DFT results

formula & system & theory & remark & log10 of the defect diffusion coefficient along [$\bar{1}$10] in cm²/s at 300 °C \\
\hline
the Si adatom on Mo/Si-terminated C11b MoSi2(110) & ideal cut & r2SCAN + transition-state theory with r2SCAN vibrations & this method missed its lab check on pure metals' adatoms; this ideal face wouldn't be stable in equilibrium & -9.1 \\